Simulation summary

gallium hafnium selenide (GaHfSe₃) [P6₃/mmc, hexagonal]
functional: HSE06 hybrid DFT
computed minimum direct energy gap: 1.94 eV
computed band-gap energy (incl. SOC): 0.84 eV

Nb₂PSe₂(201̄) slab [P2₁/m, monoclinic]
functional: r2SCAN meta-GGA
work function Φ: 4.9 eV

I-Cu2MoS4 [I-42m]
functional: r2SCAN+rVV10
volume per atom: 21 Å^3/atom

Ag6BiO8(CO3) [Imm2]
functional: r2SCAN+rVV10
volume per atom: 13 Å^3/atom